- Q³ α-cristobalite SiO2(101) surface (4.9 SiOH nm⁻²), band of the bend of OH bonded to Si (mixed with the Si-O stretch of OH bonded to Si; motion of the slab's own bonds; the higher in wavenumber of 2 such; one mode per cell) at the reacting site before the step O-HfCl3* + glycol → O-HfCl2(OCH2CH2OH)* + HCl (earlier: HfCl4 binds at O-H and loses Cl as HCl), 1.6 nm² cell: r2SCAN+rVV10 contribution of the assigned motion to the band 47 %